Task: estimate the MS0 result for a neutral C interstitial in GeSi7C7Sn (Pmm2) (32-atom cell).
Answer: DOS within ~0.4 eV of E$_{F}$ 0.196 states/eV per atom